Computed values

* CHOH on (CH<sub>3</sub>)<sub>3</sub>CN/Mo(321) at a precoverage of 3.0 (CH<sub>3</sub>)<sub>3</sub>CN/nm², simulation cell of 1.67 nm² in the surface plane: RPBE//rev-vdW-DF2 (remark: the same calculation in rev-vdW-DF2 missed its lab check on clean surfaces; the layer rearranges into a lower form than its reference; the search may have missed a lower arrangement of the layer) formation energy (gas-phase references: CH<sub>4</sub>, H<sub>2</sub>O, H<sub>2</sub>) 2.22 eV
* zinc-blende Ge<sub>0.5</sub>Si<sub>0.5</sub> (F-43m), oxygen in an interstitial position, modeled as ordered, uncharged defect: PBEsol (partly with r2SCAN force constants) + T-matrix (remark: not checked against measurements; from a small supercell, whose images affect the defect strongly; the real, disordered material conducts heat much less well; rough, as an atom is too loosely held to be harmonic) lowest resonance frequency in phonon scattering from the phase shifts, including broad resonances 0.83 THz
* β-Si3N4 (P63/m), B on Si's site next to C on N's site, on the N site with 3 Si neighbours at a mean 1.73 Å, net spin 0 μB at charge 0 and 1 μB at charge -1: DD-r2SCAN (remark: such values missed their lab check) emission FWHM at 0 K for electron capture in charge state 0 1.08 eV
* amorphous Nb2O5, reaction Nb-O + CH3OH → Nb-OCH3 + H-O of one molecule with one Nb-O bond, at one 1.83 Å bond picked as typical, with the attacked Nb bonded to 5 O, and the leaving O to 2 Nb at an angle of 136° to the bond: r2SCAN+rVV10 (remark: not checked against measurements; a learned potential made the glass; other bonds change too; the search is unsure in glasses with a metal; includes a lasting rearrangement of the glass) energy of the molecular precursor state relative to the gas-phase molecule plus the empty glass -0.41 eV
* hcp Ti, (11-21)[1-100] symmetric tilt GB, 0 K tensile test along the GB normal without lateral cell relaxation, 450 eV cutoff, 36-site bicrystal with a minimum width of 5.1 Å and a boundary every 13 Å: RPBE (remark: not checked against measurements; a lower structure of the boundary may exist; the cell's two boundaries interact; usually a few % past an instability) theoretical strength σ<sub>th</sub> (maximum normal stress in tension) 16.1 GPa
* bulk AlP (F-43m) in which 3.12% of the phosphorus sites are occupied by sulfur (impurity density 7.6×10²⁰ cm⁻³), periodic dopants in charge state q = 0, undoped lattice parameters from r2SCAN, w/o SOC: LAK on r2SCAN geometries (remark: the same calculation in HSE06 missed its lab check) E<sub>F</sub> − E<sub>V</sub> 2.727 eV, conduction-electron optical mass m<sub>opt</sub> 0.452 m_e, bare plasma energy 1.52 eV
* zinc-blende GaAs (F-43m), B on Ga's site next to Ga on As's site, charge -1, spin 1/2, about Cs symmetry, nucleus: As with 4 Ga at 2.45 to 2.46 Å, 4.1 Å from the atom with the most spin, mean of 2 alike: PBEsol on HSE06 geometries (remark: the isotropic part lacks core polarization; in a test radical the isotropic part was over 25% off the all-electron value) ⁷⁵As isotropic hyperfine coupling constant a<sub>iso</sub> 13.5 MHz, axial hyperfine interaction parameter b for ⁷⁵As (where A∥ = a + 2b) 6.68 MHz
* surface obtained by adding 3.6 F atoms per nm² to bare Al(111), recoil ejection of F from the surface, PKA: outermost F with 1 F–Al bond to the surface, direction: outward normal, cell: 0.83 nm², temperature: 0 K: r2SCAN+rVV10 on r2SCAN geometries (remark: the same calculation in r2SCAN missed its lab check on differences between elements' cohesive energies) unrelaxed removal energy of neutral F (all atoms fixed) 6.57 eV